{"compound": "diamond-cubic Ge", "space_group": "Fd-3m", "system": "vacancy of Ge next to interstitial H, at the measured lattice, charge 0, spin 1/2, about Cs symmetry, nucleus: H with 1 Ge at 1.54 Å, part of the defect, 2.75 Å from the atom with the most spin", "method": "hybrid DFT (HSE06)", "remark": "probably depends on the cell's size; sensitive to the k-mesh", "net spin on the atom (in its Voronoi cell) [electrons]": 0.035}